{"compound": "Cu3GaOs4La2C2", "space_group": "I4mm, No. 107", "method": "PET-MAD-S 1.6 (machine-learned potential)", "remark": "doubtful: the cell and its end members may not have kept one structure", "ΔH_mix relative to LaOs2Ga2C (P4/mmm) and LaOs2Cu2C (P4/mmm) [meV atom⁻¹]": -23.31}